DFT results

F-modified a-InGaZnO₄ (O → 2 F, 7.7 per nm²), initially bare, recoil ejection of InF from the surface, kick along the outward normal to the group InF as a whole with ligands that it shared with its neighbours, which has 2 In-O, 3 In-F and 1 F-Zn bonds to the surface and whose In lies 1.78 Å below the highest atom, 1.16 nm² cell at 0 K, one trajectory after a recoil of 9.486 eV, the departing fragment being the kicked atoms with any ligands that hung on them, less any that have broken away / r2SCAN molecular dynamics (remark: may be off, as the trajectory didn't conserve energy well; a learned potential made the glass) / magnetic moment within the departing fragment's atomic spheres (at 157.57 fs): 0.00 μB / magnetic moment within the departing fragment's atomic spheres (at 214.37 fs): 0.00 μB / magnetic moment within the departing fragment's atomic spheres (at 289.99 fs): 0.00 μB